{"formula": "Pb2CdSnS4", "sg": "Pmm2", "case": "neutral tin-on-lead antisite defect (site 1 of 2), 32-atom supercell, referenced to the pure elements", "xc": "r2SCAN", "E_f [eV]": 0.48}